Calculated properties

According to r²SCAN, Ta2O5 (Pmm2) has a conduction-band effective mass of 0.59 m_e. At the GGA-PBE level, ZrGeO4 (Pmn21) shows a conduction-band effective mass of 0.38 m_e. At the SCAN level, orthorhombic magnesium zinc oxide MgZn3O4 (No. 25) (+1.5% biaxial strain in (001), no Poisson relaxation) shows a conduction-band effective mass of 0.23 m_e. At the PW91 level, rhombohedral scandium aluminum gallium oxide Sc2AlGaO6 (No. 146) shows a conduction-band effective mass of 2.31 m_e. At the optB88-vdW level, trigonal GeBi2Sb2Te7 (No. 156) ((0001)-plane biaxial strain: -2.4%) (remark: doubtful) shows a conduction-band effective mass of 0.14 m_e. At the rSCAN level, monoclinic indium tin oxide In2Sn2O7 (No. 12) (at 6 gigapascals) shows a conduction-band effective mass of 0.24 m_e. According to GGA-PBE, trigonal indium aluminum nitride InAlN2 (No. 156) (at the lattice parameters of ScAlN2) has a conduction-band effective mass of 0.19 m_e. According to LDA, monoclinic PtBrCl (No. 9) ((010)-plane biaxial strain: +1%) has a conduction-band effective mass of 0.58 m_e. According to r²SCAN, tetragonal MgCaNF (No. 119) has a conduction-band effective mass of 0.29 m_e. According to r²SCAN, Na2CO3 (C2/m) (-0.75% biaxial strain in the (001) plane) has a conduction-band effective mass of 0.61 m_e. According to SCAN, tetragonal magnesium aluminum titanium oxide MgAl2TiO6 (No. 123) (remark: doubtful) has a conduction-band effective mass of 1.00 m_e. At the r²SCAN level, SiO2 (Ima2) (+1.5% biaxial strain in the (100) plane) shows a conduction-band effective mass of 0.61 m_e. When SiO2 (amorphous) is measured, the electron mass is 0.5 m_e (film, tunnelling effective mass, thermally grown thin oxide, Fowler-Nordheim tunnelling). According to GGA-PBE, tetragonal GaBP2 (No. 115) has a conduction-band effective mass of 0.26 m_e. At the r²SCAN level, SrSc2TiO6 (R32) shows a conduction-band effective mass of 1.21 m_e. According to LDA, β-Si3N4 ((11-20)-plane biaxial strain: +2%) has a conduction-band effective mass of 0.49 m_e. Experimentally, Si3N4 (amorphous) has an electron mass of 0.5 m_e (film, approximate value). At the GGA-PBEsol level, tetragonal calcium tin titanium oxide CaSnTi2O6 (No. 99) (remark: doubtful) shows a conduction-band effective mass of 0.83 m_e. At the PW91 level, monoclinic magnesium cadmium calcium selenide Mg2CdCaSe4 (No. 8) (at the lattice parameters of Mg2CdCaS4) shows a conduction-band effective mass of 0.19 m_e. According to GGA-PBE, tetragonal TiCaO3 perovskite (-3% uniaxial deformation along [110], cell otherwise fixed) (remark: doubtful) has a conduction-band effective mass of 0.78 m_e. According to GGA-PBE, YNbO4 (Cmmm) has a conduction-band effective mass of 0.82 m_e. At the LDA level, orthorhombic indium gallium aluminum phosphide InGaAlP3 (No. 44) ((001)-plane biaxial strain: +3%) shows a conduction-band effective mass of 0.10 m_e. According to GGA-PBEsol, Na3LiS4 (P-3m1) (-2.4% biaxial strain in the (0001) plane) (remark: doubtful) has a conduction-band effective mass of 0.50 m_e. According to GGA-PBE, CsRbTiBr3I3 (C2) (remark: doubtful) has a conduction-band effective mass of 1.70 m_e. According to rev-vdW-DF2, W2S3Se (Imm2) (remark: doubtful) has a conduction-band effective mass of 0.51 m_e. At the r²SCAN+D4 level, monoclinic Ga2Al2P3As (No. 6) (+0.8% uniaxial deformation along [100]) shows a conduction-band effective mass of 0.27 m_e. According to r²SCAN, trigonal zinc tin lead chloride ZnSnPbCl6 (No. 149) has a conduction-band effective mass of 0.35 m_e. At the GGA-PBEsol level, YScO3 (P3m1) shows a conduction-band effective mass of 0.95 m_e. According to GGA-PBE, chalcopyrite AlCuS2 (+2% uniaxial deformation along [100]) has a conduction-band effective mass of 0.21 m_e. In the lab, unstrained AlCuS2 (I-42d) shows an electron mass of 0.12 m_e (single crystal, exciton reflectivity analysis). According to r²SCAN, trigonal K4SbTaO6 (No. 143) has a conduction-band effective mass of 1.32 m_e. At the WC level, orthorhombic AlGaPAs (No. 25) shows a conduction-band effective mass of 0.31 m_e. According to LDA, tetragonal cadmium zinc sulfide Cd2ZnS3 (No. 119) has a conduction-band effective mass of 0.14 m_e. At the PW91 level, MgCdSn2O6 (R3) shows a conduction-band effective mass of 0.22 m_e. According to r²SCAN, InGa3O6 (Cm) (-1% biaxial strain in the (010) plane) has a conduction-band effective mass of 0.23 m_e.